{"compound": "Pt₂In₃", "space_group": "P3̄m1", "system": "lead replacing indium (Pb_In) (6-fold site), 1 in 18", "method": "r²SCAN", "unit cell dimension a [Å]": 4.582, "cell length c [Å]": 5.592, "average bond length at the dopant site (6 nearest neighbors) [Å]": 2.865, "volumetric strain based on volume per atom [%]": 1.087}
{"compound": "Ga2S3", "system": "Co substituting for Ga (6-fold site) in a sheet, 1 in 16", "method": "r²SCAN", "unit cell dimension a [Å]": 3.615, "length of lattice vector b [Å]": 5.928, "vertical distance between the top and bottom atoms [Å]": 6.826, "average bond length at the dopant site (6 nearest neighbors) [Å]": 2.331, "relative variation of the area per atom [%]": -1.014}
{"compound": "ordered W₀.₂Mo₀.₈N", "space_group": "P6̄m2", "system": "oxygen replacing nitrogen (O_N) (site 3 of 3), 1 in 20", "method": "r²SCAN", "unit cell dimension a [Å]": 2.863, "cell length c [Å]": 14.39, "average bond length at the dopant site (6 nearest neighbors) [Å]": 2.322, "volumetric strain based on volume per atom [%]": 1.021}
{"compound": "wolframite-type MgMoO4", "space_group": "P2/c", "system": "Te substituting for Mo, 12.5% Te", "method": "HSE", "unit cell dimension a [Å]": 4.690, "length of lattice vector b [Å]": 5.688, "cell length c [Å]": 4.894, "average bond length at the dopant site (4 nearest neighbors) [Å]": 1.885, "volumetric strain based on volume per atom [%]": 0.232}